Simulation summary

compound; symmetry; case; functional; electron conductivity effective mass at 600 K and a carrier concentration of 10¹⁹ cm⁻³ [m_e]; n-type complexity factor Nv*K* at 600 K and n = 10¹⁹ cm⁻³; maximum n-type power factor along the best axis at 600 K (τ = 10 fs) [μW/(cm K²)]; m*_cond (10¹⁹ holes/cm³, 600 K) [m_e]; Fermi surface complexity factor at a hole concentration of 10¹⁹ cm⁻³ and 600 K; best-axis power factor S²σ at optimal hole doping at 600 K for a relaxation time of 10 fs [μW/(cm K²)]
rubidium gold phosphide Rb3Au3P2; R-3m; temperature: 600, doping: 19; GGA-PBEsol; 0.46; 5.1; 44.7; 0.96; 3.1; 32.9
cesium silver arsenide Cs3Ag3As2; R-3m; temperature: 600, doping: 19; GGA-PBEsol; 0.48; 2.9; 55.5; 1.62; 2.4; 30.4